r2SCAN on r2SCAN+rVV10 geometries predicts that carbon substituting for nitrogen at the 180-degree domain wall on (11-20) in wurtzite AlN (the armchair inversion boundary, charge -1, one defect per 107 Å² of wall) (remark: not checked against measurements; uncorrected for its images' field, which can attract the wall) has a binding energy to the wall (positive if they attract) of -0.006 eV and a size of its energy difference between the two domains of 0.000 eV.

r2SCAN+rVV10 predicts that Si in place of Al paired with C in place of N at the 180° domain wall on (10-10) in wurtzite AlN (the zigzag inversion boundary IDB*, charge 0, defect at (0.333, 0.667, 0) and (-0.333, 0.333, 0) of the non-polar parent's cell, one defect per 93 Å² of wall) (remark: not checked against measurements) has a binding energy to the wall (positive if they attract) of 0.054 eV and a size of its energy difference between the two domains of 0.000 eV.

r2SCAN+rVV10 predicts that Sn in place of Ti at the head-to-tail 90° domain wall on (101) in tetragonal PbTiO3 (charge 0, defect at (0.5, 0.5, 0.5) of the non-polar parent's cell, one defect per 89 Å² of wall) (remark: not checked against measurements) has a binding energy to the wall (positive if they attract) of 0.151 eV and a size of its energy difference between the two domains of 0.000 eV.

PBEsol on r2SCAN+rVV10 geometries predicts that polar orthorhombic Pca2₁ Hf0.5Zr0.5O2 with an O vacancy at the 180° domain wall on (100) (with the tetragonal pattern kept and the polar layers in register, cations ordered in planes that alternate along c, charge 0, defect at (0.25, 0.75, 0.25) of the non-polar parent's cell, 3-fold O site, one defect per 51 Å² of wall) (remark: not checked against measurements; the wall slides freely from some places; the fixed cell favours places midway through a step) has a binding energy to the wall (positive if they attract) of 0.082 eV.

r2SCAN on r2SCAN+rVV10 geometries gives La substituting for Hf paired with an O vacancy at the 180° domain wall on (010) in polar orthorhombic (Pca2₁) HfO2 (with the tetragonal pattern reversed and the polar layers in register, which is locally Pbca, charge +1, defect at (0, 0, 0) and (-0.25, -0.25, 0.25) of the non-polar parent's cell, 3-fold O site, one defect per 53 Å² of wall) (remark: not checked against measurements; uncorrected for its images' field, which can attract the wall) a binding energy to the wall (positive if they attract) of 0.034 eV and a size of its energy difference between the two domains of 0.001 eV.

r2SCAN+rVV10 predicts that arsenic substituting for nitrogen at the 180-degree domain wall on (10-10) in wurtzite AlN (the zigzag inversion boundary IDB*, charge 0, one defect per 93 Å² of wall) (remark: not checked against measurements) has a binding energy to the wall (positive if they attract) of 0.039 eV and a size of its energy difference between the two domains of 0.000 eV.

HSE06 on r2SCAN+rVV10 geometries predicts that a vacancy of Pb paired with a vacancy of O at the head-to-tail 90° domain wall on (101) in tetragonal PbTiO3 (charge 0, defect at (0, 0, 0) and (-0.5, -0.5, 0) of the non-polar parent's cell, one defect per 89 Å² of wall) (remark: not checked against measurements) has a binding energy to the wall (positive if they attract) of 0.332 eV and a size of its energy difference between the two domains of 0.421 eV.

LDA on r2SCAN+rVV10 geometries gives Ge on the Zr sublattice at the 180° domain boundary on (010) in polar orthorhombic ZrO2 (Pca2_1, No. 29) (with the tetragonal pattern reversed and the polar layers in register, which is locally Pbca, charge 0, defect at (0, 0, 0) of the non-polar parent's cell, one defect per 54 Å² of wall) (remark: not checked against measurements) a binding energy to the wall (positive if they attract) of -0.003 eV and a size of its energy difference between the two domains of 0.000 eV.

PBEsol on r2SCAN+rVV10 geometries gives Y in place of Hf paired with a vacancy of O at the head-to-tail 90° domain wall on (011) in polar orthorhombic (Pca21) Hf0.5Zr0.5O2 (a twin that exchanges b and c, by the operation (a,c,b), cations ordered in planes that alternate along a, charge +1, defect at (0, 0, 0) and (0.25, -0.25, -0.25) of the non-polar parent's cell, 3-fold O site, one defect per 75 Å² of wall) (remark: not checked against measurements; the periodic cell distorts the wall's potential step; the wall slides freely from some places; uncorrected for its images' field, which can attract the wall) a binding energy to the wall (positive if they attract) of 0.599 eV.

LDA on r2SCAN+rVV10 geometries predicts that a substitutional Mg–Hf pair on Ga sites at the 180° (10-10) domain wall of wurtzite GaN (the zigzag inversion boundary IDB*, charge 0, defect at (0.333, 0.667, 0) and (-0.333, 0.333, -0.5) of the non-polar parent's cell, one defect per 99 Å² of wall) (remark: not checked against measurements; a deeper place may be missing) has a binding energy to the wall (positive if they attract) of 0.104 eV.

r2SCAN+rVV10 predicts that Sr substituting for Hf paired with an O vacancy at the 180° domain wall on (100) in polar orthorhombic (Pca2₁) HfO2 (with the tetragonal pattern reversed and the polar layers in register, charge 0, defect at (0, 0, 0) and (0.25, -0.25, 0.25) of the non-polar parent's cell, 3-fold O site, one defect per 51 Å² of wall) (remark: not checked against measurements; the wall slides freely from some places) has a binding energy to the wall (positive if they attract) of 1.281 eV.

LDA on r2SCAN+rVV10 geometries predicts that Lu in place of Ga at the 180° domain wall on (21-30) in wurtzite GaN (an IDB* with a kink every 2½ cells, whose step moves those kinks, charge 0, one defect per 87 Å² of wall) (remark: not checked against measurements) has a binding energy to the wall (positive if they attract) of 0.113 eV and a size of its energy difference between the two domains of 0.000 eV.

LDA on r2SCAN+rVV10 geometries gives a vacancy of O at the 180° domain wall on (11-20) in wurtzite ZnO (the armchair inversion boundary, charge +2, one defect per 116 Å² of wall) (remark: not checked against measurements; uncorrected for its images' field, which can attract the wall) a binding energy to the wall (positive if they attract) of 0.192 eV and a size of its energy difference between the two domains of 0.000 eV.

PBEsol on r2SCAN+rVV10 geometries gives Al in place of Hf at the 180° domain wall on (010) in polar orthorhombic (Pca21) Hf0.5Zr0.5O2 (with the tetragonal pattern kept and the polar layers in register, cations ordered in planes that alternate along c, at +1% biaxial strain across the polar axis, charge -1, defect at (0, 0, 0) of the non-polar parent's cell, one defect per 53 Å² of wall) (remark: not checked against measurements; the wall slides freely from some places; the wall is held partway through a step, so it depends on the defects' spacing; uncorrected for its images' field, which can attract the wall) a binding energy to the wall (positive if they attract) of 0.354 eV.

r2SCAN on r2SCAN+rVV10 geometries predicts that O in place of N at the 180° domain wall on (21-30) in wurtzite AlN (an IDB* with a kink every 2½ cells, whose step moves those kinks, charge +1, one defect per 82 Å² of wall) (remark: not checked against measurements; uncorrected for its images' field, which can attract the wall) has a binding energy to the wall (positive if they attract) of 0.140 eV and a size of its energy difference between the two domains of 0.000 eV.

r2SCAN on r2SCAN+rVV10 geometries gives indium substituting for aluminum at the 180-degree domain wall on (11-20) in wurtzite AlN (the armchair inversion boundary, charge 0, one defect per 107 Å² of wall) (remark: not checked against measurements) a binding energy to the wall (positive if they attract) of 0.016 eV and a size of its energy difference between the two domains of 0.000 eV.

r2SCAN+rVV10 gives zirconium substituting for titanium at the 180-degree domain wall on (100) in tetragonal BaTiO3 (with a and b clamped to SrTiO3, charge 0, defect at (0.5, 0.5, 0.5) of the non-polar parent's cell, one defect per 65 Å² of wall) (remark: not checked against measurements) a binding energy to the wall (positive if they attract) of 0.028 eV and a size of its energy difference between the two domains of 0.000 eV.

r2SCAN on r2SCAN+rVV10 geometries gives ytterbium substituting for aluminum at the 180-degree domain wall on (10-10) in wurtzite AlN (the zigzag inversion boundary IDB*, charge 0, one defect per 93 Å² of wall) (remark: not checked against measurements) a binding energy to the wall (positive if they attract) of 0.031 eV and a size of its energy difference between the two domains of 0.000 eV.

PBEsol on r2SCAN+rVV10 geometries gives hafnium substituting for aluminum at the 180-degree domain wall on (10-10) in wurtzite AlN (the zigzag inversion boundary IDB*, at -2% biaxial strain across the polar axis, charge +1, one defect per 92 Å² of wall) (remark: not checked against measurements; uncorrected for its images' field, which can attract the wall) a binding energy to the wall (positive if they attract) of 0.023 eV and a size of its energy difference between the two domains of 0.000 eV.

r2SCAN+rVV10 predicts that the K_Pb defect at a head-to-tail 90° (101) domain wall in tetragonal PbTiO3 (charge -1, defect at (0, 0, 0) of the non-polar parent's cell, one defect per 89 Å² of wall) (remark: not checked against measurements; the periodic cell distorts the wall's potential step; uncorrected for its images' field, which can attract the wall) has a binding energy to the wall (positive if they attract) of 0.083 eV and a size of its energy difference between the two domains of 0.000 eV.

PBEsol on r2SCAN+rVV10 geometries gives manganese substituting for titanium at the 180-degree domain wall on (100) in tetragonal BaTiO3 (with a and b clamped to SrTiO3, charge 0, defect at (0.5, 0.5, 0.5) of the non-polar parent's cell, one defect per 65 Å² of wall) (remark: not checked against measurements) a binding energy to the wall (positive if they attract) of 0.013 eV and a size of its energy difference between the two domains of 0.000 eV.

HSE06 on r2SCAN+rVV10 geometries gives gallium substituting for aluminum at the 180-degree domain wall on (21-30) in wurtzite AlN (an IDB* with a kink every 2½ cells, whose step moves those kinks, charge 0, one defect per 82 Å² of wall) (remark: not checked against measurements) a binding energy to the wall (positive if they attract) of 0.002 eV and a size of its energy difference between the two domains of 0.000 eV.

LDA on r2SCAN+rVV10 geometries gives a proton bound to O at the 180° domain wall on (11-20) in R3c LiNbO3 (the Y wall, charge +1, defect at (0.625, 0.875, 0.25) of the non-polar parent's rhombohedral cell, one defect per 82 Å² of wall) (remark: not checked against measurements; uncorrected for its images' field, which can attract the wall) a binding energy to the wall (positive if they attract) of 0.090 eV and a size of its energy difference between the two domains of 0.002 eV.

PBEsol on r2SCAN+rVV10 geometries predicts that sodium substituting for barium at the 180-degree domain wall on (100) in tetragonal BaTiO3 (with a and b clamped to SrTiO3, charge -1, defect at (0, 0, 0) of the non-polar parent's cell, one defect per 65 Å² of wall) (remark: not checked against measurements; the defect partly reverses its neighbours; uncorrected for its images' field, which can attract the wall) has a binding energy to the wall (positive if they attract) of 0.000 eV and a size of its energy difference between the two domains of 0.000 eV.

LDA on r2SCAN+rVV10 geometries gives Al substituting for Hf paired with an O vacancy at the 180° domain wall on (110) in polar orthorhombic (Pca2₁) HfO2 (with the tetragonal pattern reversed and the polar layers in register, charge +1, defect at (0, 0, 0) and (0.25, -0.25, 0.25) of the non-polar parent's cell, 3-fold O site, one defect per 73 Å² of wall) (remark: not checked against measurements; uncorrected for its images' field, which can attract the wall) a binding energy to the wall (positive if they attract) of 0.711 eV and a size of its energy difference between the two domains of 0.000 eV.

r2SCAN on r2SCAN+rVV10 geometries predicts that Na in place of Pb at the head-to-tail 90° domain wall on (101) in tetragonal PbTiO3 (charge -1, defect at (0, 0, 0) of the non-polar parent's cell, one defect per 89 Å² of wall) (remark: not checked against measurements; the periodic cell distorts the wall's potential step; uncorrected for its images' field, which can attract the wall) has a binding energy to the wall (positive if they attract) of 0.040 eV and a size of its energy difference between the two domains of 0.000 eV.

r2SCAN on r2SCAN+rVV10 geometries gives Mg in place of Ga paired with O in place of N at the 180° domain wall on (21-30) in wurtzite GaN (an IDB* with a kink every 2½ cells, whose step moves those kinks, charge 0, defect at (0.333, 0.667, 0) and (-0.333, 0.333, 0) of the non-polar parent's cell, one defect per 87 Å² of wall) (remark: not checked against measurements) a binding energy to the wall (positive if they attract) of 0.243 eV and a size of its energy difference between the two domains of 0.000 eV.

LDA on r2SCAN+rVV10 geometries gives N in place of O at the 180° domain wall on (11-20) in R3c LiNbO3 (the Y wall, charge -1, defect at (0.25, 0.625, 0.875) of the non-polar parent's rhombohedral cell, one defect per 82 Å² of wall) (remark: not checked against measurements; the two domains differ here, though by symmetry they shouldn't; uncorrected for its images' field, which can attract the wall) a binding energy to the wall (positive if they attract) of 0.141 eV and a size of its energy difference between the two domains of 0.025 eV.

r2SCAN on r2SCAN+rVV10 geometries gives titanium substituting for gallium at the 180-degree domain wall on (10-10) in wurtzite GaN (the zigzag inversion boundary IDB*, charge +1, one defect per 99 Å² of wall) (remark: not checked against measurements; uncorrected for its images' field, which can attract the wall) a binding energy to the wall (positive if they attract) of 0.137 eV and a size of its energy difference between the two domains of 0.000 eV.

PBEsol on r2SCAN+rVV10 geometries gives Mg on the Hf sublattice at the 180° domain boundary on (010) in polar orthorhombic Hf0.5Zr0.5O2 (Pca2_1, No. 29) (with the tetragonal pattern reversed and the polar layers in register, which is locally Pbca, cations ordered in planes that alternate along c, charge -2, defect at (0, 0, 0) of the non-polar parent's cell, one defect per 53 Å² of wall) (remark: not checked against measurements; uncorrected for its images' field, which can attract the wall) a binding energy to the wall (positive if they attract) of 0.038 eV and a size of its energy difference between the two domains of 0.001 eV.

HSE06 on r2SCAN+rVV10 geometries gives tungsten substituting for titanium at the 180-degree domain wall on (100) in tetragonal PbTiO3 (with a and b clamped to SrTiO3, charge +2, defect at (0.5, 0.5, 0.5) of the non-polar parent's cell, one defect per 65 Å² of wall) (remark: not checked against measurements; uncorrected for its images' field, which can attract the wall) a binding energy to the wall (positive if they attract) of 0.047 eV and a size of its energy difference between the two domains of 0.002 eV.

PBEsol on r2SCAN+rVV10 geometries gives N in place of O at the 180° domain wall on (010) in polar orthorhombic (Pca21) HfO2 (with the tetragonal pattern reversed and the polar layers in register, which is locally Pbca, at +1% biaxial strain across the polar axis, charge -1, defect at (0.25, 0.25, 0.25) of the non-polar parent's cell, 4-fold O site, one defect per 53 Å² of wall) (remark: not checked against measurements; uncorrected for its images' field, which can attract the wall) a binding energy to the wall (positive if they attract) of 0.018 eV and a size of its energy difference between the two domains of 0.000 eV.